DFT-LDA run on Sc2InAlO6 (P-6m2, #187), at a pressure of 16 GPa finished: mean electron mass = 0.63 electron masses
GGA-PBE run on Ag3NbS4 (P-43m, #215) finished: mean electron mass = 1.43 electron masses
GGA-PBEsol run on WMoSeTe2S (P3m1, #156) (remark: doubtful) finished: mean electron mass = 0.53 electron masses
GGA-PBEsol run on Cs2LiInCl6 (R-3m, #166) finished: mean electron mass = 0.72 electron masses
vdW-DF run on Sn2S3Se (Imm2), -2.4% uniaxial strain along [100] finished: mean electron mass = 0.40 electron masses
vdW-DF-cx run on In2B3N5 (Fmm2, #42) finished: mean electron mass = 0.48 electron masses
rSCAN run on Ge4SSe3 (Pm, #6), +2.4% biaxial strain parallel to (001) finished: mean electron mass = 0.27 electron masses
r2SCAN meta-GGA run on tin(IV) selenide, two-dimensional structure finished: mean electron mass = 0.33 electron masses